| Compound | Space group | Method | Shear modulus [GPa] | Young's modulus [GPa] | experiment |
|---|---|---|---|---|---|
| zincblende zinc selenide | F$\bar{4}$3m, #216 | r2SCAN meta-GGA | 30 | 78 | shear modulus = 29.1 GPa, Young's modulus = 67 GPa (polycrystal, standard CVD) |
| Ti$_{4}$C$_{3}$ | R$\bar{3}$m, #166 | GGA-PBEsol | 75 | 199 | - |
| Zr$_{3}$YN$_{4}$ | Pm$\bar{3}$m, #221 | r2SCAN meta-GGA | 161 | 395 | - |
| TlNaCl$_{2}$ | R$\bar{3}$m, #166 | r²SCAN+rVV10 | 12 | 31 | - |
| BeZnSe$_{2}$ | R3m, #160 | r²SCAN+rVV10 | 39 | 100 | - |
| Hf$_{6}$C$_{3}$N$_{4}$ | R3, #146 | r2SCAN meta-GGA | 155 | 374 | - |
| Ca2Zr3C2O3 | R-3m | r2SCAN meta-GGA | 111 | 273 | - |
| Pd5Zn5Sb | P3m1 | r²SCAN+rVV10 | 22 | 62 | - |
| trigonal yttrium oxysulfide | - | r2SCAN meta-GGA | 71 | 179 | - |
| In$_{4}$Pt$_{4}$VTi$_{3}$Li$_{3}$ | R3m, #160 | r²SCAN+rVV10 | 62 | 161 | - |
| Sr4Ti5Si4O22 | C2/m | r2SCAN meta-GGA | 64 | 168 | - |
| CdCaO$_{2}$ | Fd$\bar{3}$m, #227 | r2SCAN meta-GGA | 59 | 154 | - |
| Ti2TaWC4 | I-4m2 | r2SCAN meta-GGA | 232 | 559 | - |
| Pd$_{2}$MnF$_{6}$ | C2/m, #12 | r²SCAN+U | 19.1 | 49.8 | - |
| HgNiO3 | R-3 | r²SCAN+U | 26 | 73 | - |
| LiO$_{2}$ (lithium superoxide) | P4/mbm, #127 | r2SCAN meta-GGA | 29 | 78 | - |
| ZnGeS3 | Cm, #8 | r²SCAN+D4 | 25 | 62 | - |
| Mg2HfZr3N6 | C2/m | r2SCAN meta-GGA | 158 | 383 | - |
| ScSrGe | P4/nmm, #129 | r2SCAN meta-GGA | 33 | 79 | - |
| Be$_{4}$AsTe$_{3}$ | I$\bar{4}$2m, #121 | r²SCAN+rVV10 | 29 | 75 | - |
| ordered KAs$_{0.5}$P$_{0.5}$ | P2$_{1}$2$_{1}$2$_{1}$, #19 | r²SCAN+rVV10 | 12 | 29 | - |
| SnNb$_{2}$Sc$_{2}$C$_{3}$ | P6$_{3}$/mmc, #194 | GGA-PBEsol | 115 | 281 | - |
| Sn$_{2}$KBr$_{5}$ | I4/mcm, #140 | r²SCAN+rVV10 | 10 | 26 | - |
| PtAsSe | P2$_{1}$3, #198 | r²SCAN+rVV10 | 47 | 125 | - |